Compound	Case	Functional	Remark	Result
β-Si3N4(0001) surface with 6.0 OH groups and 6.0 NH groups per nm²	etch step (*N)2SiF2 + HF(g) + NH3(g) → (*N)SiF3 + *NH + NH3(g) (HF breaking the Si-N back bond, with NH3 as the proton's relay; once the site has reacted with 1 HF; the site also has a dative bond to *NH2), computational cell spanning 1.50 nm² in the surface plane	RPBE//r2SCAN+rVV10	not checked against measurements; a lower adsorbed state, with the proton already passed, may exist; a proton is already shared or passed in the adsorbed state; the surface is metastable, as it has a lower form	ΔE_ads of the co-adsorbed reactant pair (negative if favorable) -1.06 eV
OH-terminated α-cristobalite SiO2(101), 4.9 single SiOH/nm²	reaction O-AlEt2* + H2O + H2O → O-AlEt(OH)* + C2H6 + H2O (co-reactant's ligand exchange; following O-H* + AlEt3 → O-AlEt2* + C2H6; the grafted Al is bonded to one O and one OH of the surface), cell cross-section 1.63 nm² parallel to the surface	rev-vdW-DF2//r2SCAN+rVV10	not checked against measurements	E_ads of both co-adsorbed molecules before reaction (negative if bound) -1.43 eV; overall reaction energy, from separated reactants to separated products -1.89 eV; ΔE_rxn from the separated reactants to the adsorbed products, prior to desorption -3.01 eV; energy change on desorption of both gaseous reaction products 1.12 eV
H-terminated Si(110) (one H per surface Si atom)	etch step (*Si)(*SiH)2SiF + HF(g) + HF(g) → (*Si)(*SiH)SiF2 + *SiH2 + HF(g) (HF breaking the Si-Si chain bond, with a second HF as the proton's relay), computational cell spanning 1.25 nm² in the surface plane	HSE06-D3(BJ)//r2SCAN+rVV10 with a ωB97M-V cluster correction	not checked against measurements	ΔE_ads of the co-adsorbed reactant pair (negative if favorable) -0.64 eV; energy of the separated products relative to the separated reactants -0.44 eV; ΔE (separated reactants → adsorbed products) -0.67 eV; E_des of the gaseous product 0.23 eV